First-principles data

crystal, case, method, remark, smallest bonded Ti–N distance [Å], maximum bond distance r_max(Ti–N) [Å], r(Ti_surf–Br_ads) [Å]
bare (100) face of TiN, "surface Ti atom (bonded to 5 N, and to Br of the adsorbate; 0.1 Å above the adsorbate-free surface's top heavy atom; one of 2 alike) beside reacted Br2 (split into 2 × Br (on Ti)), adsorbate coverage of 0.86 per nm²", r2SCAN+rVV10, other products may be lower, 2.13, 2.18, 2.50